1. NbSSe [R3m], freestanding sheet, 3L: PBE+D3(BJ) mean density of states in a window of roughly ±0.2 eV centred on EF 0.889 states/eV per atom